Calculated properties

We ran vdW-DF on sulfur at the chlorine position (S_Cl) in potassium tetrachloroplatinate (K2PtCl4) (P4/mmm) (1 in 16) and found that its calculated maximum gap around the Fermi energy is 1.274 eV and its calculated occupied-unoccupied gap is 0.258 eV.

When Cu2GaBS4(100) (I-4) (7.6 Å film) is calculated with PBE+D3(BJ), the calculated minimum vertical band gap is 1.203 eV.

We ran revPBE on tin at the arsenic position (Sn_As) in In4AlGaP4As2 (P2) (1 in 4) (remark: doubtful) and found that its total spin magnetic moment of the cell is 0.317 Bohr magnetons and its largest local magnetic moment (spin contribution) is 0.109 Bohr magnetons.

When TiMo5(101) (P4/mmm) (6.0 Å film) is calculated with PBE, the D(E) averaged from about 0.2 eV below to about 0.2 eV above E_F is 1.163 states/eV per atom.

We ran PBE+D4 on a 2D sheet of InGaTe2 (P6_3mc) (2 layers) (remark: doubtful) and found that its electron affinity is 4.07 eV.

When ScSnSe2I(100) (I-4m2) (9.0 Å film) is calculated with PBE, the electron affinity is 4.26 eV.

Measurements on SbBr3 (orthorhombic) find a formation enthalpy of -259 kJ/mol. When antimony tribromide (SbBr3) (C2/m) is calculated with SCAN (remark: doubtful: it includes the strain energy of another functional's geometry), the enthalpy of formation is -0.78 eV atom⁻¹.

When YbSi(001) (Cmcm) (7.7 Å film) is calculated with PBEsol, the workfunction is 3.58 eV.